Relaxed structures from a DFT study of an O vacancy near the interface of Al2SiO5 on GaN(0001)

They can include metastable forms and reference structures, such as a clean host or a free molecule. Learned potentials proposed many of the starting structures, and made any amorphous part.

A periodic cell (Al30Ga75H4N75O75Si15, charge +1, net moment 1 μB), relaxed in HSE06:
274
Lattice="11.4785 0 0 -0.4415 11.47 0 0.5053 -0.5656 23.5528" pbc="T T T"
N 3.627 0.915 0.005
N 4.987 6.256 0.006
N 0.508 1.638 0.057
N 2.74 3.923 0.074
N 8.125 5.518 0.116
N 10.301 7.835 0.082
N 7.241 8.534 0.052
N 1.028 10.124 0.055
N 9.402 10.834 0.082
Ga 5.442 1.463 0.431
Ga 8.486 0.676 0.502
Ga 7.643 3.709 0.58
Ga 4.537 4.492 0.564
Ga 1.458 5.282 0.634
Ga 9.907 5.997 0.639
Ga 3.648 7.505 0.558
Ga 5.893 9.799 0.58
Ga 2.839 10.553 0.625
Ga 2.273 2.175 0.682
Ga 10.759 2.975 0.699
Ga 6.714 6.773 0.651
Ga 0.599 8.325 0.685
Ga 8.935 9.048 0.724
Ga -0.315 11.361 0.72
N 5.43 1.444 2.434
N 8.493 0.676 2.485
N 7.627 3.725 2.534
N 4.541 4.48 2.545
N 5.873 9.872 2.541
N 2.319 2.183 2.612
N 10.727 2.973 2.628
N 1.456 5.286 2.585
N 9.856 6.033 2.594
N 6.745 6.796 2.609
N 3.638 7.556 2.551
N 0.578 8.335 2.615
N 8.96 9.091 2.645
N 2.781 10.617 2.573
N -0.327 11.374 2.641
Ga 6.736 0.184 3.167
Ga 3.68 0.929 3.191
Ga 8.94 2.452 3.187
Ga 5.859 3.216 3.164
Ga 2.779 3.988 3.194
Ga 11.173 4.766 3.236
Ga 8.072 5.518 3.198
Ga 4.966 6.275 3.177
Ga 1.903 7.06 3.24
Ga 10.289 7.817 3.249
Ga 7.176 8.583 3.223
Ga 4.105 9.335 3.188
Ga 9.369 10.887 3.233
Ga 0.561 1.688 3.268
Ga 1.022 10.117 3.252
N 6.739 0.195 5.135
N 8.943 2.468 5.145
N 5.854 3.235 5.127
N 4.962 6.299 5.139
N 3.656 0.945 5.156
N 0.556 1.702 5.213
N 2.761 3.999 5.156
N 11.159 4.77 5.181
N 8.066 5.531 5.157
N 1.882 7.076 5.187
N 10.278 7.845 5.197
N 7.173 8.607 5.177
N 4.09 9.366 5.154
N 1.003 10.138 5.2
N 9.379 10.901 5.183
Ga 11.583 -0.079 5.846
Ga 8.498 0.7 5.811
Ga 5.415 1.464 5.787
Ga 2.33 2.219 5.81
Ga 10.701 2.986 5.8
Ga 7.618 3.744 5.774
Ga 4.529 4.518 5.769
Ga 1.45 5.285 5.796
Ga 9.831 6.053 5.79
Ga 6.724 6.811 5.772
Ga 3.659 7.582 5.795
Ga 0.568 8.357 5.832
Ga 8.938 9.117 5.816
Ga 5.847 9.885 5.799
Ga 2.772 10.636 5.823
N 5.4 1.483 7.74
N 7.615 3.754 7.734
N 4.515 4.536 7.726
N 1.441 5.308 7.746
N 9.834 6.073 7.737
N 6.716 6.827 7.726
N 3.652 7.599 7.744
N 11.564 -0.068 7.818
N 8.505 0.714 7.769
N 2.31 2.229 7.783
N 10.697 3 7.758
N 0.569 8.391 7.789
N 8.936 9.133 7.778
N 5.837 9.906 7.759
N 2.752 10.649 7.796
Ga 8.055 5.558 8.315
Ga 6.734 0.226 8.381
Ga 3.653 0.959 8.406
Ga 0.528 1.723 8.399
Ga 8.938 2.495 8.407
Ga 5.836 3.273 8.359
Ga 2.757 4.034 8.37
Ga 11.154 4.789 8.35
Ga 4.953 6.315 8.383
Ga 1.893 7.097 8.38
Ga 10.277 7.861 8.377
Ga 7.159 8.612 8.373
Ga 4.081 9.364 8.425
Ga 0.99 10.17 8.474
Ga 9.35 10.905 8.468
N 8.066 5.579 10.246
N 6.733 0.273 10.321
N 5.819 3.303 10.307
N 2.732 4.05 10.34
N 11.158 4.798 10.302
N 4.939 6.309 10.345
N 1.89 7.115 10.318
N 10.303 7.866 10.326
N 7.138 8.614 10.316
N 3.647 0.978 10.381
N 0.5 1.732 10.377
N 8.943 2.525 10.39
N 4.075 9.357 10.385
N 0.968 10.221 10.503
N 9.304 10.916 10.475
Ga 9.823 6.085 10.841
Ga 2.283 2.255 10.869
Ga 7.588 3.832 10.887
Ga 1.426 5.353 10.916
Ga 6.717 6.819 10.886
Ga 5.848 9.929 10.927
Ga 5.417 1.515 10.95
Ga 10.702 3.054 10.975
Ga 4.498 4.554 10.976
Ga 0.579 8.374 10.955
Ga 8.899 9.062 11.034
Ga 11.485 -0.008 11.091
Ga 8.44 0.772 11.08
Ga 3.641 7.575 11.084
Ga 2.807 10.654 11.07
H 8.956 8.705 12.525
O 2.23 2.171 12.748
O 7.523 3.887 12.738
O 9.777 5.741 12.69
O 6.841 6.465 12.678
O 5.999 10.381 12.653
O 5.469 1.868 12.823
O 4.166 4.213 12.847
O 1.145 5.567 12.797
O 0.951 8.278 12.803
O 11.117 3.233 12.886
O 3.535 7.177 12.868
O 3.248 10.622 12.856
O 11.094 0.475 12.998
O 8.359 1.185 13.024
Al 11.135 4.911 13.446
Al 3.883 2.363 13.515
Al 8.191 5.484 13.504
Al 0.628 1.897 13.553
Al 7.078 2.368 13.557
Al 2.059 6.824 13.696
Al 9.547 0.241 14.027
Si 6.448 10.139 14.139
O 8.13 10.19 14.093
Si 0.48 8.929 14.223
Al 6.346 7.093 14.271
Si 2.785 10.903 14.334
Si 4.229 4.848 14.358
O 1.221 10.38 14.391
O 10.42 9.013 14.475
O 3.408 1.029 14.648
O 8.116 7.063 14.635
O 5.974 8.697 14.667
O 8.803 4.464 14.814
O 5.484 5.683 14.818
O 2.859 5.585 14.935
Al 8.779 8.681 14.905
O 4.013 3.346 15.078
O 1.066 7.642 15.105
O 6.453 -0.256 15.235
O 6.839 2.615 15.234
O 11.271 5.218 15.233
O 0.84 1.871 15.274
O 10.014 0.648 15.696
O 3.448 10.278 15.723
Si 9.838 4.691 15.957
Al 0.526 0.493 16.326
Al 3.265 2.008 16.255
Al 11.522 6.752 16.477
O 8.535 9.263 16.476
Al 5.028 11.044 16.641
Si 6.296 2.42 16.71
O 10.203 3.263 16.672
Al 2.668 5.135 16.688
O 5.006 1.364 16.765
O 0.456 10.291 16.754
O 9.708 6.038 16.87
O 2.159 3.444 16.964
O 2.338 0.725 17.069
Al 9.412 1.502 17.202
O 1.491 6.232 17.342
Al 2.456 10.514 17.263
Al 0.448 3.014 17.428
O 5.727 3.675 17.526
O 7.555 1.682 17.555
O 3.917 6.11 17.551
O 10.997 7.977 17.598
O 6.771 6.556 17.739
O 11.304 1.288 17.855
Si 8.086 9.665 17.926
O 6.454 10.066 17.905
Si 0.276 9.279 18.018
O 1.939 8.948 18.09
O 4.04 10.606 18.114
Al 8.499 6.632 18.23
O 9.294 -0.307 18.319
Si 5.324 6.514 18.385
Al 2.615 7.278 18.431
O 11.483 3.987 18.802
O 8.385 8.342 18.827
O 4.63 7.964 18.866
O 9.305 2.45 19.041
Al 5.168 9.655 19.052
Al 5.025 3.71 19.168
O 9.023 5.185 19.169
O 11.25 10.168 19.232
Al 10.75 0.127 19.258
Si 9.991 3.952 19.423
Al 7.663 1.775 19.491
O 5.295 5.439 19.606
O 6.191 2.621 19.937
O 2.094 6.941 19.999
O 7.404 0.239 20.249
O 5.424 9.87 20.841
O 10.788 0.9 20.912
O 10.395 3.679 21.049
O 1.837 -0.4 21.305
O 8.031 2.392 21.28
O 1.582 2.551 21.333
O 2.281 4.771 21.339
O 9.409 7.215 21.316
O 6.272 7.439 21.319
O 4.82 3.712 21.434
O 2.969 9.007 21.38
O 8.063 9.668 21.365
Si 6.824 10.66 21.425
O 7.047 4.728 21.504
Al 5.592 5.749 21.52
O 0.349 6.05 21.502
Si 2.371 6.396 21.489
O 0.256 8.639 21.479
Si 6.541 3.2 21.555
Al 0.552 4.232 21.63
O 4.015 6.673 21.552
Al 0.959 0.986 21.742
Al 9.673 2.141 21.673
Al 7.897 7.973 21.695
Al 4.634 8.384 21.663
Al 3.151 3.346 21.76
Si 1.557 9.567 21.836
Si 10.885 7.308 21.88
H 4.022 0.279 22.546
H 8.515 4.984 22.649
H 9.905 10.181 22.618
N 7.203 -0.417 23.212
N 6.393 2.684 23.335
N 2.321 6.521 23.408
N 9.542 1.897 23.511
N 11.715 4.145 23.531
N 4.656 8.735 23.541

A periodic cell (Al30Ga75H4N75O75Si15, charge +1, net moment 1 μB), relaxed in HSE06:
274
Lattice="11.4785 0 0 -0.4415 11.47 0 0.5053 -0.5656 23.5528" pbc="T T T"
N 3.583 0.922 0.033
N 7.227 8.59 0.048
N 0.464 1.658 0.068
N 2.688 3.96 0.092
N 8.069 5.539 0.081
N 10.272 7.834 0.066
N 0.986 10.131 0.053
N 9.373 10.86 0.086
Ga 8.452 0.703 0.516
Ga 5.384 1.486 0.486
Ga 3.616 7.524 0.543
Ga 7.57 3.728 0.568
Ga 4.505 4.502 0.574
Ga 1.407 5.297 0.629
Ga 9.864 6 0.622
Ga 6.686 6.813 0.63
Ga 5.842 9.819 0.568
Ga 2.806 10.554 0.606
Ga 2.239 2.188 0.695
Ga 10.697 2.997 0.673
Ga 0.573 8.326 0.663
Ga 8.927 9.068 0.726
Ga -0.34 11.374 0.727
N 8.469 0.679 2.492
N 5.399 1.44 2.472
N 7.598 3.734 2.527
N 4.511 4.489 2.548
N 3.611 7.555 2.538
N 5.846 9.874 2.532
N 2.291 2.187 2.62
N 10.693 2.976 2.611
N 1.422 5.291 2.582
N 9.824 6.033 2.577
N 6.72 6.803 2.587
N 0.556 8.329 2.597
N 8.944 9.093 2.643
N 2.755 10.614 2.565
N -0.348 11.374 2.644
Ga 6.713 0.18 3.173
Ga 3.646 0.921 3.197
Ga 8.911 2.46 3.181
Ga 5.832 3.221 3.165
Ga 2.749 3.994 3.191
Ga 11.142 4.765 3.225
Ga 8.045 5.521 3.189
Ga 4.942 6.282 3.169
Ga 1.879 7.059 3.236
Ga 10.271 7.812 3.239
Ga 7.155 8.587 3.21
Ga 4.078 9.334 3.179
Ga 1.001 10.111 3.244
Ga 9.35 10.888 3.234
Ga 0.53 1.693 3.261
N 6.727 0.179 5.136
N 8.929 2.458 5.139
N 5.839 3.227 5.126
N 8.053 5.522 5.148
N 4.949 6.289 5.13
N 4.076 9.349 5.146
N 3.637 0.929 5.16
N 0.541 1.691 5.208
N 2.745 3.988 5.154
N 11.145 4.758 5.172
N 1.87 7.063 5.184
N 10.27 7.829 5.187
N 7.162 8.593 5.165
N 0.991 10.119 5.194
N 9.37 10.886 5.181
Ga 11.576 -0.095 5.839
Ga 8.489 0.685 5.799
Ga 5.4 1.45 5.776
Ga 2.316 2.207 5.807
Ga 10.69 2.975 5.792
Ga 7.605 3.733 5.765
Ga 4.515 4.509 5.762
Ga 1.436 5.273 5.794
Ga 9.821 6.039 5.785
Ga 6.711 6.798 5.763
Ga 3.646 7.567 5.793
Ga 0.557 8.34 5.833
Ga 8.929 9.098 5.806
Ga 5.833 9.865 5.789
Ga 2.76 10.615 5.819
N 5.397 1.457 7.728
N 10.702 2.976 7.749
N 7.615 3.731 7.722
N 4.511 4.513 7.718
N 1.441 5.282 7.746
N 9.839 6.047 7.733
N 6.712 6.797 7.715
N 3.65 7.568 7.744
N 5.833 9.871 7.748
N 11.572 -0.098 7.814
N 8.511 0.684 7.754
N 2.311 2.203 7.784
N 0.571 8.36 7.792
N 8.939 9.098 7.768
N 2.752 10.613 7.791
Ga 6.735 0.194 8.348
Ga 5.833 3.25 8.341
Ga 8.057 5.535 8.302
Ga 3.652 0.921 8.392
Ga 0.529 1.695 8.391
Ga 8.942 2.469 8.381
Ga 2.759 4.01 8.371
Ga 11.158 4.762 8.352
Ga 4.952 6.286 8.386
Ga 1.895 7.066 8.391
Ga 10.283 7.831 8.384
Ga 7.159 8.578 8.357
Ga 4.08 9.33 8.427
Ga 9.357 10.869 8.447
Ga 0.997 10.135 8.478
N 8.082 5.548 10.23
N 6.745 0.228 10.28
N 5.827 3.269 10.289
N 2.747 4.013 10.343
N 11.174 4.759 10.308
N 4.948 6.266 10.347
N 1.904 7.069 10.332
N 10.323 7.825 10.338
N 7.146 8.566 10.295
N 3.658 0.92 10.367
N 0.514 1.692 10.373
N 8.959 2.484 10.355
N 4.084 9.306 10.391
N 0.991 10.172 10.513
N 9.326 10.861 10.452
Ga 2.307 2.211 10.842
Ga 7.606 3.796 10.842
Ga 9.834 6.043 10.846
Ga 5.43 1.471 10.897
Ga 1.441 5.309 10.938
Ga 6.727 6.777 10.885
Ga 5.862 9.885 10.898
Ga 8.46 0.717 11.015
Ga 10.711 3.013 10.966
Ga 4.513 4.513 10.995
Ga 0.601 8.327 10.985
Ga 8.902 9.014 11.021
Ga 11.506 -0.06 11.067
Ga 3.655 7.523 11.108
Ga 2.83 10.603 11.098
H 8.897 8.624 12.505
O 6.07 10.354 12.608
O 2.285 2.097 12.717
O 7.575 3.824 12.689
O 9.79 5.67 12.691
O 6.84 6.382 12.671
O 5.498 1.798 12.766
O 1.174 5.5 12.834
O 1.032 8.221 12.829
O 8.422 1.119 12.927
O 11.147 3.172 12.895
O 4.188 4.145 12.87
O 3.565 7.076 12.89
O 3.284 10.504 12.888
O 11.153 0.405 12.986
Al 7.13 2.277 13.432
Al 0.687 1.828 13.486
Al 3.936 2.279 13.501
Al 11.149 4.857 13.46
Al 8.197 5.412 13.495
Al 2.097 6.748 13.749
Al 9.582 0.211 13.976
Si 6.502 10.09 14.097
O 8.192 10.154 14.073
Si 0.522 8.852 14.248
Al 6.347 7.013 14.268
Si 4.206 4.776 14.395
O 10.445 8.882 14.371
Si 2.871 10.797 14.386
O 1.32 10.251 14.513
O 3.458 0.935 14.631
O 8.126 6.993 14.618
O 6.026 8.643 14.6
O 8.776 4.412 14.84
O 5.488 5.596 14.819
Al 8.81 8.611 14.849
O 2.889 5.544 15.044
O 6.972 2.448 15.092
O 3.897 3.255 15.072
O 1.08 7.565 15.147
O 6.52 -0.301 15.177
O 1.046 1.769 15.201
O 11.22 5.21 15.239
O 10.073 0.749 15.612
O 3.587 10.248 15.787
Al 2.787 1.994 16.024
Si 9.794 4.704 15.978
Al 0.454 0.474 16.312
O 8.611 9.188 16.436
Al 11.514 6.698 16.485
Si 6.415 2.356 16.559
O 11.39 10.263 16.641
Al 5.197 11.06 16.658
O 5.182 1.335 16.794
O 10.201 3.318 16.774
Al 2.794 5.09 16.87
O 9.671 6.051 16.895
O 2.254 0.57 17.03
O 1.984 3.406 17.018
Al 9.445 1.504 17.142
O 6.106 3.798 17.177
Al 2.698 10.552 17.348
O 1.44 6.092 17.381
O 7.668 1.654 17.47
O 3.847 6.568 17.649
Al 0.344 3.119 17.671
O 11.118 7.892 17.704
O 6.701 6.691 17.76
Si 8.13 9.678 17.846
O 6.519 10.113 17.777
O 11.267 1.349 17.874
Si 0.179 9.357 17.92
O 1.879 9.072 17.951
Al 8.435 6.693 18.224
O 4.182 10.725 18.213
O 9.311 -0.29 18.274
Al 2.314 7.322 18.385
Si 5.29 6.835 18.506
Al 5.364 3.993 18.707
O 8.41 8.407 18.82
O 11.372 4.041 19.061
O 9.202 2.493 19.188
O 8.886 5.245 19.212
O 4.939 8.251 19.216
Al 5.412 9.988 19.211
O 11.279 10.204 19.217
Al 10.737 0.127 19.255
Al 7.551 1.72 19.374
Si 9.816 4.007 19.555
O 5.284 5.548 19.564
O 6.218 2.807 19.662
O 7.079 0.103 20.012
O 2.064 6.988 20.012
O 10.682 0.898 20.909
O 5.349 9.975 21.056
O 10.163 3.727 21.186
O 1.745 -0.38 21.322
O 7.759 2.071 21.285
O 1.431 2.562 21.318
O 2.306 4.733 21.298
O 9.378 7.273 21.307
O 8.027 9.815 21.337
O 4.63 2.716 21.404
O 6.322 7.483 21.353
O 2.911 9.031 21.375
Si 6.281 2.971 21.506
O 6.713 4.518 21.495
Al 5.631 5.871 21.535
O 0.298 6.026 21.464
Si 2.375 6.367 21.472
O 4.015 6.679 21.514
O 0.22 8.64 21.471
Si 6.747 10.763 21.471
Al 9.483 2.111 21.627
Al 0.469 4.22 21.584
Al 4.583 8.422 21.573
Al 7.912 8.103 21.699
Al 0.841 0.987 21.764
Al 3.051 3.228 21.799
Si 1.506 9.584 21.832
Si 10.863 7.306 21.863
H 4.024 0.345 22.568
H 8.519 4.989 22.615
H 9.883 10.216 22.622
N 7.175 -0.354 23.239
N 6.331 2.681 23.395
N 2.294 6.52 23.371
N 9.471 1.919 23.482
N 11.675 4.161 23.511
N 5.459 5.708 23.539
N 4.617 8.734 23.513

A periodic cell (Al30Ga75H4N75O75Si15), relaxed in HSE06:
274
Lattice="11.4785 0 0 -0.4415 11.47 0 0.5053 -0.5656 23.5528" pbc="T T T"
N 3.583 0.956 0.042
N 0.996 10.168 0.049
N 0.459 1.69 0.058
N 2.682 3.996 0.099
N 8.069 5.581 0.078
N 10.282 7.869 0.078
N 7.241 8.641 0.07
N 9.38 10.898 0.087
Ga 8.46 0.755 0.496
Ga 5.379 1.528 0.5
Ga 7.562 3.758 0.53
Ga 3.629 7.568 0.516
Ga 10.674 3.027 0.64
Ga 4.502 4.542 0.58
Ga 1.417 5.337 0.637
Ga 9.863 6.037 0.625
Ga 6.683 6.854 0.618
Ga 5.841 9.861 0.563
Ga 2.82 10.583 0.591
Ga 2.235 2.22 0.689
Ga 0.586 8.361 0.658
Ga 8.94 9.108 0.734
Ga -0.331 11.407 0.719
N 8.473 0.709 2.483
N 5.396 1.465 2.486
N 7.598 3.758 2.509
N 3.612 7.583 2.531
N 5.846 9.901 2.535
N 2.289 2.212 2.618
N 10.686 2.998 2.592
N 4.508 4.516 2.557
N 1.424 5.317 2.591
N 9.822 6.059 2.581
N 6.721 6.829 2.583
N 0.561 8.354 2.595
N 2.757 10.639 2.56
N -0.346 11.399 2.639
N 8.949 9.12 2.651
Ga 6.716 0.206 3.166
Ga 3.644 0.944 3.194
Ga 0.526 1.72 3.248
Ga 8.908 2.487 3.171
Ga 5.834 3.248 3.157
Ga 2.749 4.017 3.191
Ga 11.14 4.785 3.212
Ga 8.041 5.542 3.177
Ga 4.941 6.31 3.161
Ga 1.886 7.085 3.232
Ga 10.275 7.836 3.235
Ga 7.155 8.611 3.202
Ga 4.079 9.357 3.172
Ga 1.005 10.135 3.235
Ga 9.351 10.918 3.226
N 6.726 0.193 5.133
N 8.926 2.473 5.132
N 5.838 3.241 5.122
N 8.05 5.534 5.141
N 4.947 6.303 5.128
N 4.075 9.363 5.143
N 3.635 0.943 5.159
N 0.539 1.706 5.2
N 2.744 4 5.155
N 11.144 4.77 5.164
N 1.871 7.076 5.181
N 10.271 7.84 5.184
N 7.161 8.605 5.161
N 0.99 10.133 5.188
N 9.369 10.901 5.176
Ga 11.576 -0.081 5.829
Ga 8.487 0.7 5.791
Ga 5.398 1.465 5.771
Ga 2.314 2.22 5.804
Ga 10.688 2.987 5.784
Ga 7.601 3.746 5.761
Ga 4.513 4.522 5.759
Ga 1.434 5.284 5.788
Ga 9.819 6.049 5.774
Ga 6.71 6.809 5.758
Ga 3.646 7.579 5.791
Ga 0.558 8.352 5.825
Ga 8.928 9.109 5.796
Ga 5.832 9.877 5.782
Ga 2.759 10.628 5.813
N 8.507 0.687 7.746
N 5.393 1.461 7.724
N 10.699 2.977 7.74
N 7.608 3.732 7.72
N 4.507 4.514 7.716
N 1.438 5.282 7.74
N 9.835 6.046 7.723
N 6.708 6.796 7.712
N 3.647 7.568 7.742
N 5.83 9.873 7.742
N 11.571 -0.097 7.803
N 2.309 2.207 7.782
N 0.57 8.361 7.782
N 8.936 9.096 7.758
N 2.751 10.616 7.785
Ga 6.729 0.195 8.341
Ga 5.826 3.251 8.347
Ga 11.155 4.763 8.346
Ga 8.055 5.535 8.3
Ga 7.155 8.577 8.35
Ga 3.651 0.922 8.392
Ga 0.526 1.697 8.384
Ga 8.939 2.471 8.374
Ga 2.756 4.013 8.377
Ga 4.948 6.283 8.388
Ga 1.89 7.065 8.387
Ga 10.282 7.828 8.372
Ga 4.076 9.33 8.421
Ga 9.353 10.867 8.43
Ga 0.996 10.133 8.469
N 8.08 5.536 10.228
N 6.739 0.219 10.271
N 8.956 2.475 10.345
N 5.819 3.26 10.296
N 2.742 4.007 10.35
N 11.17 4.747 10.298
N 4.941 6.252 10.348
N 1.894 7.057 10.323
N 10.322 7.811 10.321
N 7.14 8.553 10.287
N 3.658 0.91 10.368
N 0.51 1.682 10.362
N 4.077 9.298 10.38
N 9.321 10.846 10.428
N 0.989 10.159 10.495
Ga 2.304 2.203 10.842
Ga 7.6 3.783 10.844
Ga 9.835 6.032 10.846
Ga 5.429 1.46 10.908
Ga 1.43 5.302 10.95
Ga 6.721 6.763 10.884
Ga 5.856 9.873 10.889
Ga 11.504 -0.078 11.038
Ga 8.459 0.704 10.992
Ga 10.707 3.004 10.959
Ga 4.505 4.503 11.029
Ga 0.597 8.314 10.988
Ga 8.902 8.998 11.001
Ga 3.642 7.514 11.103
Ga 2.823 10.59 11.096
H 8.917 8.589 12.477
O 6.037 10.338 12.6
O 2.275 2.051 12.711
O 7.575 3.783 12.689
O 9.791 5.648 12.684
O 6.832 6.339 12.66
O 5.503 1.761 12.785
O 1.145 5.473 12.834
O 1.015 8.205 12.816
O 11.145 0.352 12.941
O 8.424 1.069 12.899
O 11.137 3.138 12.885
O 4.181 4.089 12.891
O 3.551 7.06 12.869
O 3.249 10.465 12.888
Al 7.144 2.233 13.441
Al 0.666 1.778 13.454
Al 3.927 2.237 13.51
Al 11.129 4.818 13.49
Al 8.197 5.38 13.487
Al 2.133 6.655 13.786
Al 9.574 0.124 13.918
O 8.178 10.075 14.028
Si 6.487 10.029 14.076
Si 0.516 8.787 14.25
Al 6.32 6.945 14.269
Si 4.175 4.718 14.439
O 10.437 8.841 14.361
Si 2.86 10.746 14.396
O 3.439 0.885 14.633
O 8.107 6.935 14.611
O 5.995 8.582 14.552
O 1.315 10.184 14.557
O 8.842 4.373 14.79
O 5.499 5.508 14.808
Al 8.806 8.545 14.834
O 2.876 5.497 15.015
O 7.093 2.361 15.113
O 3.861 3.183 15.088
O 1.079 7.495 15.138
O 6.543 -0.364 15.17
O 1.005 1.666 15.161
O 11.244 5.126 15.286
O 10.07 0.634 15.551
O 3.607 10.215 15.787
Al 2.692 1.938 15.994
Si 9.786 4.644 15.999
Al 0.447 0.367 16.286
O 8.559 9.12 16.41
Al 0.16 6.571 16.511
Si 6.495 2.352 16.576
O 11.313 10.174 16.654
Al 5.219 11.032 16.655
O 5.285 1.31 16.809
O 10.127 3.224 16.774
O 9.661 5.978 16.917
O 2.22 0.483 16.999
O 1.859 3.248 17.029
Al 9.428 1.33 17.06
O 6.247 3.803 17.171
Al 2.9 4.789 17.188
Al 2.718 10.506 17.349
O 1.579 5.993 17.417
O 7.738 1.663 17.526
Al 11.717 3.033 17.684
O 3.964 6.926 17.706
O 11.192 7.778 17.707
O 6.74 6.817 17.796
Si 8.122 9.642 17.824
O 6.521 10.099 17.774
O 11.205 1.269 17.861
Si 0.171 9.277 17.924
O 1.869 9.062 17.95
O 9.314 -0.331 18.213
Al 8.465 6.714 18.233
O 4.19 10.723 18.216
Al 2.371 7.319 18.371
Al 5.233 4.098 18.56
Si 5.346 6.987 18.582
O 8.497 8.431 18.83
O 11.314 4.031 19.031
O 11.246 10.118 19.221
Al 10.719 0.049 19.251
O 8.889 5.321 19.286
Al 5.459 10.122 19.267
Al 7.465 1.803 19.38
O 9.13 2.557 19.448
O 5.091 8.368 19.447
O 6.122 2.897 19.633
Si 9.8 4.077 19.624
O 5.341 5.634 19.563
O 7.068 0.12 19.96
O 2.072 7.013 20.012
O 10.671 0.889 20.872
O 5.314 10.121 21.141
O 10.183 3.805 21.245
O 1.73 -0.348 21.309
O 7.631 2.017 21.322
O 1.403 2.602 21.331
O 2.312 4.765 21.316
O 9.386 7.342 21.33
O 8.006 9.888 21.339
O 4.583 2.641 21.435
O 6.362 7.508 21.418
O 2.921 9.068 21.364
Al 9.423 2.154 21.491
Si 6.208 2.981 21.487
O 6.681 4.514 21.52
Al 5.649 5.902 21.495
O 0.287 6.056 21.467
Si 2.404 6.403 21.465
O 4.036 6.718 21.515
Al 4.622 8.472 21.487
O 0.234 8.669 21.485
Si 6.738 10.856 21.497
Al 0.47 4.264 21.631
Al 0.813 1.015 21.749
Al 7.927 8.172 21.722
Al 3.033 3.245 21.806
Si 1.519 9.619 21.824
Si 10.873 7.342 21.873
H 4.042 0.391 22.576
H 8.534 5.036 22.612
H 9.895 10.25 22.623
N 7.185 -0.302 23.27
N 9.46 1.959 23.404
N 6.304 2.719 23.418
N 2.303 6.555 23.368
N 11.683 4.204 23.541
N 5.461 5.741 23.542
N 4.627 8.771 23.496
